Simulation summary

With r2SCAN, we obtain for a neutral F vacancy in Cs2CaF4 [I4/mmm] (site 4e at 0 0 0.15, F-rich) an energy of formation of 6.52 eV.
With DD-RSH-CAM, we obtain for the point defect v_Te in CuMgInTe3 [Cm] (2a (0.5, 0, 0.2)) (remark: further charges may be stable) a (0/2+) CTL above the VBM of 0.42 eV, a (0/2+) CTL below the CBM of 1.43 eV, an acceptor ionization energy (1−/0) of 1.82 eV and a (1−/0) CTL below the CBM of 0.03 eV.